Calculated properties

1. cleavage of the Ti–O bond by NH3 in water for the Ti(OH)3-OTi(OH)3 cluster model of TiO2, with 3 extra explicit water molecules and 1 M etchant, route where the new group first attaches to the metal: ωB97M-V/SMD//B3LYP-D4 (remark: this method missed its lab check; the change with temperature is unreliable; B3LYP-D4 and ωB97M-V disagree, so the saddle may be misplaced; the metal has fewer neighbors than in many solids, so may react far more easily than its film; the metal may hold too few waters; ωB97M-V's barriers on metals are below measured ones; forms with a further bridge, which can be much lower, were left out) activation free energy at 80 °C (largest rise from the reactants or any earlier minimum) 45.1 kJ mol⁻¹, log10(k_Eyring/s⁻¹) per bond at 80 °C with 1 mol/L etchant 6.2
2. Si-H bond scission in SiF3-H by HF2⁻ with NH4⁺ in water, associative reaction path, 1 M etchant as a preformed complex, 3 added explicit waters: ωB97M-V/SMD//B3LYP-D4 (remark: this method missed its lab check; the change with temperature is unreliable; rough, as its top isn't a saddle) activation free energy at 80 °C (largest rise from the reactants or any earlier minimum) 40.5 kJ mol⁻¹, log10(k_Eyring/s⁻¹) per bond at 80 °C with 1 mol/L pre-associated etchant 6.9
3. Si–N scission reaction between F⁻ and a water-solvated silicon nitride cluster (Si(NH2)3-NH2), plus 2 explicit H2O, etchant conc. 1 M, proceeding associatively: ωB97M-V/SMD//B3LYP-D4 (remark: this method missed its lab check; the change with temperature is unreliable; ωB97M-V's Si-N barriers are far below those from measured etch rates) activation free energy at 80 °C (largest rise from the reactants or any earlier minimum) 75.6 kJ mol⁻¹, log10(k_Eyring/s⁻¹) per bond at 80 °C with 1 mol/L etchant 1.7
4. aqueous reaction in which H3PO4 breaks the Sn-O bond of the Sn(OH)3-OSn(OH)2CH3 cluster (a model for a tin-oxo metal oxide resist), with 3 extra explicit water molecules and 1 M etchant, route where the new group first attaches to the metal: ωB97M-V/SMD//B3LYP-D4 (remark: this method missed its lab check; the change with temperature is unreliable; rough, as its top isn't a saddle; the metal has fewer neighbors than in many solids, so may react far more easily than its film; the metal may hold too few waters; ωB97M-V's barriers on metals are below measured ones; forms with a further bridge, which can be much lower, were left out) activation free energy at 80 °C (largest rise from the reactants or any earlier minimum) 44.9 kJ mol⁻¹, log10(k_Eyring/s⁻¹) per bond at 80 °C with 1 mol/L etchant 6.2, activation free energy at 160 °C (largest rise from the reactants or any earlier minimum) 46.1 kJ mol⁻¹, log10(k_Eyring/s⁻¹) per bond at 160 °C with 1 mol/L etchant 7.4
5. aqueous cleavage of the Si-As bond of SiH2(OH)-AsH2 (a cluster model of arsenic-doped silicon) by water (helped by NH3), plus 3 explicit H2O, etchant conc. 1 M, proceeding associatively: ωB97M-V/SMD//B3LYP-D4 (remark: this method missed its lab check; the change with temperature is unreliable) activation free energy at 80 °C (largest rise from the reactants or any earlier minimum) 63.2 kJ mol⁻¹, log10(k_Eyring/s⁻¹) per bond at 80 °C with 1 mol/L etchant 3.5
6. Si–C bond-breaking reaction between H2O and the organosilicate low-k model compound Si(OH)3-CH3 in the aqueous phase, in neat water with 2 additional explicit waters, direct route without adduct formation: ωB97M-V/SMD//B3LYP-D4 (remark: this method missed its lab check; the change with temperature is unreliable) activation free energy at 80 °C (largest rise from the reactants or any earlier minimum) 227.3 kJ mol⁻¹, log10(k_Eyring/s⁻¹) per bond at 80 °C in pure water -20.8, activation free energy at 160 °C (largest rise from the reactants or any earlier minimum) 243.4 kJ mol⁻¹, log10(k_Eyring/s⁻¹) per bond at 160 °C in pure water -16.4
7. cleavage of the Ti–O bond by HF in water for the Ti(OH)3-OTi(OH)3 cluster model of TiO2, with 2 extra explicit water molecules and 1 M etchant, route where the new group first attaches to the metal: ωB97M-V/SMD//B3LYP-D4 (remark: this method missed its lab check; the change with temperature is unreliable; the metal has fewer neighbors than in many solids, so may react far more easily than its film; the metal may hold too few waters; ωB97M-V's barriers on metals are below measured ones; forms with a further bridge, which can be much lower, were left out) activation free energy at 80 °C (largest rise from the reactants or any earlier minimum) 55.0 kJ mol⁻¹, log10(k_Eyring/s⁻¹) per bond at 80 °C with 1 mol/L etchant 4.7
8. aqueous cleavage of the Si-O bond of Si(CH2CH2CF3)(CH3)2-OSiH3 (a cluster model of a silylated oxide or low-k film) by H3PO4, 1 M etchant, +3 explicit H2O, direct reaction, no adduct formed: ωB97M-V/SMD//B3LYP-D4 (remark: this method missed its lab check; the change with temperature is unreliable) activation free energy at 80 °C (largest rise from the reactants or any earlier minimum) 116.1 kJ mol⁻¹, log10(k_Eyring/s⁻¹) per bond at 80 °C with 1 mol/L etchant -4.3, activation free energy at 160 °C (largest rise from the reactants or any earlier minimum) 133.3 kJ mol⁻¹, log10(k_Eyring/s⁻¹) per bond at 160 °C with 1 mol/L etchant -3.1